First-principles data

According to MACE-MPA-0 (machine-learned potential), tetragonal VGaNaO4 (No. 82) (remark: without LO-TO splitting) has an ω_max(Γ) of 777 1/cm.
At the PET-MAD-S 1.6 (machine-learned potential) level, rhombohedral Li2RbSbBr6 (No. 148) (remark: without LO-TO splitting) shows an ω_max(Γ) of 252 1/cm.
At the vdW-DF3-opt2 level, tetragonal InAuNi2 (No. 123) (remark: without LO-TO splitting) shows an ω_max(Γ) of 220 1/cm.
According to PBEsol+D3(BJ)-ATM, tetragonal Cs4TeSe (No. 123) (remark: without LO-TO splitting) has an ω_max(Γ) of 101 1/cm.